First-principles data

Crystal  System  Functional  Remark  ΔE vs. AbbA BccB stacking [meV per unit cell]  Interlayer spacing d (between the facing atomic planes) [Å]
bilayer of GaSe-type GaInS2 (S-Ga-In-S from the bottom) on GaSe in AbbA CaaC stacking  sites labeled bottom to top, uppercase for anions and lowercase for cations, strained to the same lattice parameter  optB86b-vdW  not checked against measurements; sensitive to the choice of valence shells  1.71  3.151